## Sn on Ga's site with added F near the interface of amorphous Al2O3 on amorphous InGaZnO4, 0.6 Å into the amorphous InGaZnO4 from interface 1
HSE06 results
remark: one site in one model; the passivant doesn't stay bonded at the defect; its depth differs with its charge; not checked against measurements
binding energy (positive if bound) relative to a free F atom (Fermi level at mid-gap of amorphous InGaZnO4): 2.88 eV
binding energy (positive if bound) relative to a free F atom (Fermi level at the CBM of amorphous InGaZnO4): 4.19 eV

## In-Ga-O in the amorphous phase (In:Ga at. ratio 1:2), Ga atom (bonded to 4 O at 1.83 to 1.89 Å), melt-quench model no. 8, without defects
LAK on r²SCAN geometries results
remark: such values missed their lab check; a learned potential made the glass
quadrupole coupling C_Q of ⁷¹Ga: 23.2 MHz

## InP (F-43m), Te on P's site at the P core of the 90° Shockley partial, Burgers vector 1/6⟨112⟩, line along ⟨110⟩, glide plane (111), core structure: glide set, with the double-period reconstruction, one defect per 16.7 Å of line
HSE06 on r²SCAN geometries results
remark: not checked against measurements
most stable charge state (at the core, Fermi level at mid-gap): 1 e
most stable charge state (in the bulk, Fermi level at mid-gap): 1 e

## hexagonal AlTi2C (P63/mmc, no. 194), Sb diffusion via vacancies, substitutional on the Al site, paired with V_Al
r2SCAN results
remark: this method missed its lab check; diffusion in real samples may be far faster
activation energy of diffusion with equilibrium vacancies (against bulk Al): 3.70 eV

## gaseous Ir(allyl)2, name: bis(allyl)iridium
G0W0@ωB97X-D3(BJ)//ωB97X-D3(BJ) results
remark: not checked against measurements
binding energy of occupied level 1 (counted from the highest, with levels of like energy grouped): 7.5 eV
binding energy of occupied level 2 (counted from the highest, with levels of like energy grouped): 7.6 eV
binding energy of occupied level 3 (counted from the highest, with levels of like energy grouped): 8.0 eV
binding energy of occupied level 4 (counted from the highest, with levels of like energy grouped): 8.3 eV
binding energy of occupied level 5 (counted from the highest, with levels of like energy grouped): 8.6 eV
binding energy of occupied level 6 (counted from the highest, with levels of like energy grouped): 8.7 eV

## In-Ga-O in the amorphous phase (In:Ga at. ratio 3:1), In atom (bonded to 5 O; 3.26 Å from the defect) at an O vacancy (charge 0; the missing O was bonded to 4 In; nearest metals In at 1.7 Å, In at 2.2 Å, In at 2.4 Å, In at 2.8 Å and In at 3.3 Å)
r2SCAN results
remark: such values missed their lab check, which had only other elements; a learned potential made the glass; it may ionize in a larger cell
quadrupole coupling C_Q of ¹¹⁵In: 165 MHz
field-gradient asymmetry η: 0.42

## reaction Si2H6* → 2 SiH3* on Ni-terminated δ-Ni2Si(100) (axes b < a < c) precovered with 5.7 CO per nm², lateral cell area: 1.05 nm²
harmonic transition-state theory on optB88-vdW//rev-vdW-DF2 results
remark: the same calculation in rev-vdW-DF2 missed its lab check on clean surfaces' barriers; an adsorbate has partly split; it may split as it lands; the layer rearranges into a higher form than its reference, and a lower one may exist
log10 of the forward rate constant in s⁻¹ (200 °C): 9.2
log10 of the forward rate constant in s⁻¹ (300 °C): 9.9
log10 of the forward rate constant in s⁻¹ (400 °C): 10.3

## tungsten vacancy near the interface of amorphous HfO2 on monolayer WSe2, 3.2 Å into the monolayer WSe2 from interface 2, at a site bonded to 6 Se, Fermi level at the VBM of monolayer WSe2, against bcc W
r²SCAN+rVV10 results
remark: one site in one model; a broken-symmetry spin state; not checked against measurements
formation energy (charge -2): 5.92 eV